DFT results

monoclinic CaGeS2 (P2_1/m, No. 11)
functional: r²SCAN+rVV10 shifted to the HSE06 gap
computed absorption threshold measured from the band-gap energy: 0.01 eV
photon energy at which the direct absorption coefficient reaches 10 μm⁻¹: 1.60 eV
absorption coefficient at 589 nm from direct transitions: 9.1 per μm
limiting efficiency of a 0.5-micrometre-thick solar cell based on the direct absorption spectrum: 31.6 %

C15H17ClO (P21)
functional: HSE
computed min. direct gap: 3.77 eV
bandgap calculated with spin–orbit coupling (SOC): 3.77 eV

cubic Rb2NaCrCl6 (Fm-3m, No. 225)
functional: r²SCAN+U+rVV10
maximum local spin magnetic moment μ_spin within a sphere: 2.72 μB

alpha-P3N5 (C2/c)
functional: r²SCAN shifted to the HSE06 gap
refractive index in the long-wavelength limit: 1.90
optical permittivity ε_opt: 3.61
n at 589 nm: 1.93
long-wavelength birefringence: 0.093
double refraction for 589 nm light: 0.097
Abbe no.: 43

hexagonal ScCr6Si6 (P6/mmm, No. 191)
functional: r²SCAN
ΔEf: -0.26 eV/atom

trigonal Ba3NpPu2O9 (P-3m1, No. 164)
functional: r²SCAN+U
magnitude of the Np spin magnetic moment with spin-orbit coupling: 2.43 μB
magnitude of the Pu spin magnetic moment with spin-orbit coupling: 3.36 μB

ScCd3 (P63/mmc)
functional: r²SCAN
average Bader volume of Sc: 13.0 Å^3
average Bader volume of Cd: 23.8 Å^3

monoclinic MgAg8Al2 (C2/m, No. 12)
functional: r²SCAN
single-crystal elastic constant C46: 1.1 GPa